DFT results

Sc₃AsTe(010) surface [P2₁/m, no. 11], 7.9 Å slab
functional: DFT (PBEsol)
N(E) within ~0.2 eV of E_F: 0.980 states/eV per atom

Au₅Sn₄(110) surface [I4/m, no. 87], 14.4 Å slab
functional: DFT (PBEsol)
N(E) within ~0.2 eV of E_F: 0.418 states/eV per atom

NpCuPO(100) surface [P4/nmm, no. 129], 3.7 Å slab
functional: HSE06 hybrid DFT
N(E) within ~0.2 eV of E_F: 0.261 states/eV per atom
spin polarization near the Fermi level: 55.49 %
largest atomic spin magnetic moment: 2.862 μB

Co2PdNi [P-6m2], (11-20) surface, 3.8 Å film
functional: DFT (PBEsol)
N(E) within ~0.2 eV of E_F: 1.310 states/eV per atom
spin polarization near the Fermi level: -71.92 %
largest atomic spin magnetic moment: 1.994 μB

HfMoSn3Se10 [Cm], sheet, 1 layer
functional: TM
N(E) within ~0.2 eV of E_F: 0.263 states/eV per atom

Zr₂AlSi₂ [Immm, no. 71]
functional: DFT (PBEsol)
N(E) within ~0.2 eV of E_F: 0.431 states/eV per atom
isotropic shear modulus μ (Hill approximation): 85.41 GPa
Hill Young's modulus E_H: 213.2 GPa
Poisson's ratio from the Hill-averaged bulk and shear moduli: 0.248
longitudinal sound velocity v_l (polycrystalline): 6.983 km/s
transverse sound velocity v_t of the polycrystalline aggregate: 4.043 km/s

Co₂PtNi₂, film with its surfaces parallel to the (001) planes, ~8 Å thick ({110} of the parent tetragonal lattice), outermost Co replaced by Pd
functional: HSE06 hybrid DFT
N(E) within ~0.2 eV of E_F: 0.233 states/eV per atom
spin polarization near the Fermi level: -13.43 %
largest atomic spin magnetic moment: 2.270 μB

Ti2Ru3Al [P4/mmm], (110) surface, 8.6 Å film
functional: DFT (PBEsol)
N(E) within ~0.2 eV of E_F: 0.728 states/eV per atom